Simulation summary

At the r2SCAN level, InIrHo₄ (space group F4̄3m, No. 216) shows an occupation n_5d per Ho atom of 2.1, a mean energy of the filled holmium 5d states measured from the Fermi level of -1.79 eV, an occupation n_5d per Ir atom of 8.1, a mean energy of the filled iridium 5d states measured from the Fermi level of -2.86 eV, an occupation n_5s per In atom of 1.1 and a mean energy of the filled indium 5s states measured from the Fermi level of -5.83 eV. At the r²SCAN shifted to the HSE06 gap level, Sr₂As₆O₁₁ (space group P1, No. 1) shows a RI at 589 nm (4° from the c axis) of 1.90, a real part of the refractive index at 589 nm with the electric field 46° off the a axis of 1.99 and a n(589 nm) at 42° from the b axis of 2.01. According to r2SCAN, Pd7Se2 (space group P21/c) has an occupation n_4d per Pd atom of 9.3, a mean energy of the filled palladium 4d states measured from the Fermi level of -2.62 eV, an occupation n_4p per Se atom of 4.1 and a mean energy of the filled selenium 4p states measured from the Fermi level of -5.79 eV. At the r2SCAN level, Sn₃Zn₆Sc₂ (space group P6̄2m, No. 189) shows an average imaginary part of the interband relative permittivity (800–2500 nm) of 36. According to r2SCAN, Sn₂Ni₄La (space group I4/mcm, No. 140) has a density of states at the Fermi energy including spin-orbit interaction of 0.57 per eV per atom. According to r²SCAN+rVV10, C2H6O6S2Zn (space group Cc) has a bulk modulus B_0 of 18 GPa. According to r2SCAN, La2Fe9Al (space group Cmmm) has a N(E_F) of 0.87 per eV per atom. According to r2SCAN, ScPd2ZnGa2 (space group P-3m1) has a magnitude of C_Q(Pd) of 88.7 MHz, a Pd NQR frequency ν_NQR (highest line) of 26.6 MHz, a zinc electric field gradient (V_zz) of -0.57 ×10²¹ V/m², a η_Q(Zn) of 0.00, a magnitude of C_Q(Zn) of 1.68 MHz and a Zn NQR frequency ν_NQR (highest line) of 0.505 MHz.